Computed values

PBEsol+SOC run on CoAl7MoNb2 in #8 finished: calculated Eg = 0.0 eV
PBEsol run on YAu2Al2 in I4/mmm finished: calculated Eg = 0.0 eV
HSE06 run on Ag2CuN in #12 finished: calculated Eg = 0.0 eV
vdW-DF run on Ti3Mo4 in I4/mmm finished: calculated Eg = 0.0 eV